DFT results

Q: What does PBEsol on HSE06 geometries give for interstitial Ru (Ru_i) in diamond cubic silicon (space group Fd-3m) (q = -1, S = 1/2, near-D2d symmetry)?
A: The total spin population on the Ru atoms is 0.37 electrons and the total spin population on the Si atoms is 0.63 electrons.